## amorphous phase of In-Ga-Zn-O with 3:1:1 cation stoichiometry, O atom (neighbours Ga at 1.89 Å (which has 4 O), Ga at 1.89 Å (4 O), In at 2.21 Å (5 O); 2.49 Å from the defect) at interstitial H (charge -1; as H on metal; nearest metals In at 1.7 Å, Ga at 2.4 Å, Ga at 2.9 Å, In at 2.9 Å and In at 3.2 Å)
r²SCAN ΔSCF results
remark: not checked against measurements; a learned potential made the glass; usually not the lowest form at this charge; without the cell's charged background, about 0.2 eV higher per unit of positive charge
core-level O 1s binding-energy shift (relative to its element's mean in the defect-free film): 0.25 eV

## amorphous phase of In-Ga-Zn-O with 10:1:1 cation stoichiometry, O atom (neighbours In at 2.14 Å (which has 5 O), In at 2.15 Å (5 O), In at 2.26 Å (6 O), In at 2.40 Å (5 O); 2.37 Å from the defect) at an O vacancy (charge +2; the missing O was bonded to 4 In; nearest metals In at 2.1 Å, In at 2.2 Å, In at 2.5 Å, In at 2.6 Å and Zn at 3.4 Å)
LAK ΔSCF on r²SCAN geometries results
remark: not checked against measurements; a learned potential made the glass; without the cell's charged background, about 0.2 eV higher per unit of positive charge
core-level O 1s binding-energy shift (relative to its element's mean in the defect-free film): 0.21 eV